Calculated properties

orthorhombic ZnAlCrS$_4$ (Imma, #74) was studied in r²SCAN, where its abs(C$_Q$) for Al equals 0.605 MHz, its highest Al NQR frequency equals 0.181 MHz, its electric field gradient V$_{zz}$ at Cr equals -0.47 ×10²¹ V/m², its η of the EFG at Cr equals 0.77, its abs(C$_Q$) for Cr equals 1.71 MHz and its highest Cr NQR frequency equals 0.939 MHz.

Within r²SCAN, orthorhombic Na$_2$AlUS$_5$ (Cmc2$_1$, #36) is found to have a magnitude of the spin contribution to the uranium magnetic moment in the presence of SOC of 1.04 μ_B.

GdMnBr (P-3m1) was studied in HSE, where its calculated band-gap energy equals 0.0 eV.

tetragonal LaPt$_2$Ga$_2$ (P4/nmm, #129) was studied in r²SCAN, where its product of resistivity and electron mean free path along the least favourable axis equals 36.1 ×10⁻¹⁶ Ω m².

Within r²SCAN, LuPdAl (P-62m) is found to have an imaginary part of the interband dielectric function at 3 eV of 12 and an imaginary part of the interband dielectric function at 5 eV of 6.6.

Within r2SCAN+rVV10, monoclinic CsPuCl$_5$ (C2/c, #15) is found to have a magnitude of the spin contribution to the plutonium magnetic moment in the presence of SOC of 3.63 μ_B and a total spin magnetization with SOC of 3.85 μB per formula unit.

Within r²SCAN, cubic Sc$_3$AlN (Pm$\bar{3}$m, #221) is found to have a V/N of 17 Å³ per atom.

K4PbSi2Se6 (C2) was studied in r2SCAN+rVV10, where its potassium 3p occupation number per atom equals 6.0, its K 3p-band center vs. VBM (occupied states) equals -13.42 eV, its lead 6s occupation number per atom equals 2.0, its Pb 6s-band center vs. VBM (occupied states) equals -7.02 eV, its lead 6p occupation number per atom equals 1.6 and its silicon 3p occupation number per atom equals 2.4.

Within r²SCAN, orthorhombic Li$_3$AlSb$_2$ (Ibam, #72) is found to have an aluminum 3p occupation number per atom of 2.1, an antimony 5s occupation number per atom of 1.6, a Sb 5s-band center vs. VBM (occupied states) of -8.88 eV, an antimony 5p occupation number per atom of 4.2 and a Sb 5p-band center vs. VBM (occupied states) of -2.11 eV.

hexagonal Y$_2$Ni$_3$Al (P6$_3$/mmc, #194) was studied in r²SCAN, where its imaginary part of the interband dielectric function at 0.5 eV equals 45, its imaginary part of the interband dielectric function at 0.75 eV equals 39, its imaginary part of the interband dielectric function at 1 eV equals 41, its imaginary part of the interband dielectric function at 1.25 eV equals 31, its imaginary part of the interband dielectric function at 1.5 eV equals 28 and its imaginary part of the interband dielectric function at 2 eV equals 25.

La2Pd6Si (R-3m) was studied in r²SCAN, where its calculated band-gap energy equals 0.0 eV.

tetragonal K$_2$BaSb$_2$O$_7$ (I4/mmm, #139) was studied in r²SCAN, where its ΔH$_f$ equals -2.0 eV atom⁻¹.